DFT results

CuInMo2O8 (C2/c) | r²SCAN | Mo rms displacement from equilibrium along a, ⟨u_a²⟩^(1/2), at 298 K: 0.073 angstrom | square root of the b-axis mean-square displacement of Mo at 298 K: 0.068 angstrom | square root of the c-axis mean-square displacement (MSD) of Mo at 298 K: 0.060 angstrom | O rms displacement from equilibrium along a, ⟨u_a²⟩^(1/2), at 298 K: 0.085 angstrom | square root of the b-axis mean-square displacement of O at 298 K: 0.088 angstrom | square root of the c-axis mean-square displacement (MSD) of O at 298 K: 0.083 angstrom
BaY2Se4 (Pnma) | r²SCAN+rVV10 | Se rms displacement from equilibrium along a, ⟨u_a²⟩^(1/2), at 298 K: 0.096 angstrom | square root of the b-axis mean-square displacement of Se at 298 K: 0.089 angstrom | square root of the c-axis mean-square displacement (MSD) of Se at 298 K: 0.096 angstrom
Rb3Sc3HfSe8 (R-3m) | r²SCAN+rVV10 | square root of the c-axis mean-square displacement (MSD) of Rb at 298 K: 0.113 angstrom | Rb RMS displacement ⊥ c at 298 K: 0.146 angstrom | square root of the c-axis mean-square displacement (MSD) of Sc at 298 K: 0.107 angstrom | Sc RMS displacement ⊥ c at 298 K: 0.090 angstrom | square root of the c-axis mean-square displacement (MSD) of Hf at 298 K: 0.106 angstrom | Hf RMS displacement ⊥ c at 298 K: 0.089 angstrom
BaAgTeF (P4/nmm) | r²SCAN+rVV10 | square root of the c-axis mean-square displacement (MSD) of Ag at 298 K: 0.147 angstrom | Ag RMS displacement ⊥ c at 298 K: 0.176 angstrom | square root of the c-axis mean-square displacement (MSD) of Ba at 298 K: 0.122 angstrom | Ba RMS displacement ⊥ c at 298 K: 0.099 angstrom | square root of the c-axis mean-square displacement (MSD) of Te at 298 K: 0.132 angstrom | Te RMS displacement ⊥ c at 298 K: 0.110 angstrom
La4N2Se3 (C2/c) | r²SCAN+rVV10 | Se rms displacement from equilibrium along a, ⟨u_a²⟩^(1/2), at 298 K: 0.091 angstrom | square root of the b-axis mean-square displacement of Se at 298 K: 0.090 angstrom | square root of the c-axis mean-square displacement (MSD) of Se at 298 K: 0.109 angstrom
GdPdP (P63/mmc) | r²SCAN | square root of the c-axis mean-square displacement (MSD) of Gd at 298 K: 0.077 angstrom | Gd RMS displacement ⊥ c at 298 K: 0.085 angstrom | square root of the c-axis mean-square displacement (MSD) of Pd at 298 K: 0.099 angstrom | Pd RMS displacement ⊥ c at 298 K: 0.079 angstrom | square root of the c-axis mean-square displacement (MSD) of P at 298 K: 0.116 angstrom | P RMS displacement ⊥ c at 298 K: 0.075 angstrom
ordered CaSe0.75S0.25 (P2/c) | r²SCAN+rVV10 | S rms displacement from equilibrium along a, ⟨u_a²⟩^(1/2), at 298 K: 0.090 angstrom | square root of the b-axis mean-square displacement of S at 298 K: 0.090 angstrom | square root of the c-axis mean-square displacement (MSD) of S at 298 K: 0.090 angstrom
La2ScSbO7 (Imma) | r²SCAN | La rms displacement from equilibrium along a, ⟨u_a²⟩^(1/2), at 298 K: 0.074 angstrom | square root of the b-axis mean-square displacement of La at 298 K: 0.075 angstrom | square root of the c-axis mean-square displacement (MSD) of La at 298 K: 0.076 angstrom | Sc rms displacement from equilibrium along a, ⟨u_a²⟩^(1/2), at 298 K: 0.067 angstrom | square root of the b-axis mean-square displacement of Sc at 298 K: 0.064 angstrom | square root of the c-axis mean-square displacement (MSD) of Sc at 298 K: 0.063 angstrom
Mg2CoTa2O8 (C2/c) | r²SCAN+U | Ta rms displacement from equilibrium along a, ⟨u_a²⟩^(1/2), at 298 K: 0.061 angstrom | square root of the b-axis mean-square displacement of Ta at 298 K: 0.061 angstrom | square root of the c-axis mean-square displacement (MSD) of Ta at 298 K: 0.058 angstrom | O rms displacement from equilibrium along a, ⟨u_a²⟩^(1/2), at 298 K: 0.079 angstrom | square root of the b-axis mean-square displacement of O at 298 K: 0.076 angstrom | square root of the c-axis mean-square displacement (MSD) of O at 298 K: 0.074 angstrom
Pr3Si2O7Cl3 (P2_1) | r²SCAN | Pr rms displacement from equilibrium along a, ⟨u_a²⟩^(1/2), at 298 K: 0.076 angstrom | square root of the b-axis mean-square displacement of Pr at 298 K: 0.078 angstrom | square root of the c-axis mean-square displacement (MSD) of Pr at 298 K: 0.073 angstrom | Si rms displacement from equilibrium along a, ⟨u_a²⟩^(1/2), at 298 K: 0.067 angstrom | square root of the b-axis mean-square displacement of Si at 298 K: 0.069 angstrom | square root of the c-axis mean-square displacement (MSD) of Si at 298 K: 0.066 angstrom
RbDy(SO4)2 (Pnna) | r²SCAN | Rb rms displacement from equilibrium along a, ⟨u_a²⟩^(1/2), at 298 K: 0.138 angstrom | square root of the b-axis mean-square displacement of Rb at 298 K: 0.121 angstrom | square root of the c-axis mean-square displacement (MSD) of Rb at 298 K: 0.140 angstrom | Dy rms displacement from equilibrium along a, ⟨u_a²⟩^(1/2), at 298 K: 0.086 angstrom | square root of the b-axis mean-square displacement of Dy at 298 K: 0.096 angstrom | square root of the c-axis mean-square displacement (MSD) of Dy at 298 K: 0.074 angstrom
CoPtF6 (R-3) | r²SCAN+U | square root of the c-axis mean-square displacement (MSD) of Co at 298 K: 0.085 angstrom | Co RMS displacement ⊥ c at 298 K: 0.084 angstrom | square root of the c-axis mean-square displacement (MSD) of Pt at 298 K: 0.073 angstrom | Pt RMS displacement ⊥ c at 298 K: 0.076 angstrom | square root of the c-axis mean-square displacement (MSD) of F at 298 K: 0.114 angstrom | F RMS displacement ⊥ c at 298 K: 0.106 angstrom
DyPdPb (P-62m) | r²SCAN | square root of the c-axis mean-square displacement (MSD) of Dy at 298 K: 0.087 angstrom | Dy RMS displacement ⊥ c at 298 K: 0.095 angstrom | square root of the c-axis mean-square displacement (MSD) of Pd at 298 K: 0.130 angstrom | Pd RMS displacement ⊥ c at 298 K: 0.093 angstrom | square root of the c-axis mean-square displacement (MSD) of Pb at 298 K: 0.096 angstrom | Pb RMS displacement ⊥ c at 298 K: 0.084 angstrom
Nd3CuSiS7 (P6_3) | r²SCAN | square root of the c-axis mean-square displacement (MSD) of S at 298 K: 0.089 angstrom | S RMS displacement ⊥ c at 298 K: 0.086 angstrom
Cd2GeSiP4 (I-4) | r²SCAN | square root of the c-axis mean-square displacement (MSD) of P at 298 K: 0.092 angstrom | P RMS displacement ⊥ c at 298 K: 0.087 angstrom
Ba3Se2S (Immm) | r²SCAN+rVV10 | Ba rms displacement from equilibrium along a, ⟨u_a²⟩^(1/2), at 298 K: 0.100 angstrom | square root of the b-axis mean-square displacement of Ba at 298 K: 0.103 angstrom | square root of the c-axis mean-square displacement (MSD) of Ba at 298 K: 0.101 angstrom | Se rms displacement from equilibrium along a, ⟨u_a²⟩^(1/2), at 298 K: 0.104 angstrom | square root of the b-axis mean-square displacement of Se at 298 K: 0.104 angstrom | square root of the c-axis mean-square displacement (MSD) of Se at 298 K: 0.105 angstrom
Cs2MoBrCl5 (I4mm) | r²SCAN+U+rVV10 | square root of the c-axis mean-square displacement (MSD) of Cl at 298 K: 0.160 angstrom | Cl RMS displacement ⊥ c at 298 K: 0.160 angstrom
AgZn2GaS4 (I-42m) | r²SCAN | square root of the c-axis mean-square displacement (MSD) of S at 298 K: 0.099 angstrom | S RMS displacement ⊥ c at 298 K: 0.096 angstrom
BaY2MgO5 (Immm) | r²SCAN | Ba rms displacement from equilibrium along a, ⟨u_a²⟩^(1/2), at 298 K: 0.104 angstrom | square root of the b-axis mean-square displacement of Ba at 298 K: 0.081 angstrom | square root of the c-axis mean-square displacement (MSD) of Ba at 298 K: 0.086 angstrom | Y rms displacement from equilibrium along a, ⟨u_a²⟩^(1/2), at 298 K: 0.065 angstrom | square root of the b-axis mean-square displacement of Y at 298 K: 0.063 angstrom | square root of the c-axis mean-square displacement (MSD) of Y at 298 K: 0.057 angstrom
Sr2Bi2O2Se3 (C2/m) | r²SCAN | Sr rms displacement from equilibrium along a, ⟨u_a²⟩^(1/2), at 298 K: 0.113 angstrom | square root of the b-axis mean-square displacement of Sr at 298 K: 0.101 angstrom | square root of the c-axis mean-square displacement (MSD) of Sr at 298 K: 0.126 angstrom | Bi rms displacement from equilibrium along a, ⟨u_a²⟩^(1/2), at 298 K: 0.118 angstrom | square root of the b-axis mean-square displacement of Bi at 298 K: 0.098 angstrom | square root of the c-axis mean-square displacement (MSD) of Bi at 298 K: 0.113 angstrom
NdMnSbO (P4/nmm) | r²SCAN | square root of the c-axis mean-square displacement (MSD) of Nd at 298 K: 0.092 angstrom | Nd RMS displacement ⊥ c at 298 K: 0.076 angstrom | square root of the c-axis mean-square displacement (MSD) of Mn at 298 K: 0.109 angstrom | Mn RMS displacement ⊥ c at 298 K: 0.096 angstrom | square root of the c-axis mean-square displacement (MSD) of Sb at 298 K: 0.089 angstrom | Sb RMS displacement ⊥ c at 298 K: 0.098 angstrom
Sr3HoRhO6 (R-3c) | r²SCAN | square root of the c-axis mean-square displacement (MSD) of O at 298 K: 0.074 angstrom | O RMS displacement ⊥ c at 298 K: 0.084 angstrom
PtTe (R-3m) | r²SCAN+rVV10 | square root of the c-axis mean-square displacement (MSD) of Pt at 298 K: 0.097 angstrom | Pt RMS displacement ⊥ c at 298 K: 0.095 angstrom | square root of the c-axis mean-square displacement (MSD) of Te at 298 K: 0.101 angstrom | Te RMS displacement ⊥ c at 298 K: 0.099 angstrom
Ag2FeAlO4 (P-3m1) | r²SCAN+U | square root of the c-axis mean-square displacement (MSD) of O at 298 K: 0.069 angstrom | O RMS displacement ⊥ c at 298 K: 0.074 angstrom
SrGeOSe2 (P2_12_12_1) | r²SCAN | Sr rms displacement from equilibrium along a, ⟨u_a²⟩^(1/2), at 298 K: 0.130 angstrom | square root of the b-axis mean-square displacement of Sr at 298 K: 0.122 angstrom | square root of the c-axis mean-square displacement (MSD) of Sr at 298 K: 0.145 angstrom | Ge rms displacement from equilibrium along a, ⟨u_a²⟩^(1/2), at 298 K: 0.102 angstrom | square root of the b-axis mean-square displacement of Ge at 298 K: 0.097 angstrom | square root of the c-axis mean-square displacement (MSD) of Ge at 298 K: 0.100 angstrom
Cr2N (P-31m) | r²SCAN | square root of the c-axis mean-square displacement (MSD) of Cr at 298 K: 0.061 angstrom | Cr RMS displacement ⊥ c at 298 K: 0.060 angstrom | square root of the c-axis mean-square displacement (MSD) of N at 298 K: 0.066 angstrom | N RMS displacement ⊥ c at 298 K: 0.064 angstrom
PSe (P2_1/c) | r²SCAN+rVV10 | P rms displacement from equilibrium along a, ⟨u_a²⟩^(1/2), at 298 K: 0.196 angstrom | square root of the b-axis mean-square displacement of P at 298 K: 0.130 angstrom | square root of the c-axis mean-square displacement (MSD) of P at 298 K: 0.157 angstrom | Se rms displacement from equilibrium along a, ⟨u_a²⟩^(1/2), at 298 K: 0.191 angstrom | square root of the b-axis mean-square displacement of Se at 298 K: 0.146 angstrom | square root of the c-axis mean-square displacement (MSD) of Se at 298 K: 0.173 angstrom
MgGeO3 (Pbca) | r²SCAN | O rms displacement from equilibrium along a, ⟨u_a²⟩^(1/2), at 298 K: 0.077 angstrom | square root of the b-axis mean-square displacement of O at 298 K: 0.080 angstrom | square root of the c-axis mean-square displacement (MSD) of O at 298 K: 0.081 angstrom
HoCr6Ge6 (Amm2) | r²SCAN | Ho rms displacement from equilibrium along a, ⟨u_a²⟩^(1/2), at 298 K: 0.070 angstrom | square root of the b-axis mean-square displacement of Ho at 298 K: 0.079 angstrom | square root of the c-axis mean-square displacement (MSD) of Ho at 298 K: 0.069 angstrom | Cr rms displacement from equilibrium along a, ⟨u_a²⟩^(1/2), at 298 K: 0.069 angstrom | square root of the b-axis mean-square displacement of Cr at 298 K: 0.072 angstrom | square root of the c-axis mean-square displacement (MSD) of Cr at 298 K: 0.075 angstrom
3R-MoS2 | r²SCAN+rVV10 | square root of the c-axis mean-square displacement (MSD) of Mo at 298 K: 0.078 angstrom | Mo RMS displacement ⊥ c at 298 K: 0.058 angstrom | square root of the c-axis mean-square displacement (MSD) of S at 298 K: 0.082 angstrom | S RMS displacement ⊥ c at 298 K: 0.072 angstrom
Cs2Ba2US6 (C2/m) | r²SCAN+rVV10 | U rms displacement from equilibrium along a, ⟨u_a²⟩^(1/2), at 298 K: 0.090 angstrom | square root of the b-axis mean-square displacement of U at 298 K: 0.090 angstrom | square root of the c-axis mean-square displacement (MSD) of U at 298 K: 0.107 angstrom | S rms displacement from equilibrium along a, ⟨u_a²⟩^(1/2), at 298 K: 0.121 angstrom | square root of the b-axis mean-square displacement of S at 298 K: 0.124 angstrom | square root of the c-axis mean-square displacement (MSD) of S at 298 K: 0.129 angstrom
HfZr2Ni4Sb4 (I-42m) | r²SCAN | square root of the c-axis mean-square displacement (MSD) of Hf at 298 K: 0.066 angstrom | Hf RMS displacement ⊥ c at 298 K: 0.062 angstrom | square root of the c-axis mean-square displacement (MSD) of Zr at 298 K: 0.063 angstrom | Zr RMS displacement ⊥ c at 298 K: 0.063 angstrom | square root of the c-axis mean-square displacement (MSD) of Ni at 298 K: 0.071 angstrom | Ni RMS displacement ⊥ c at 298 K: 0.070 angstrom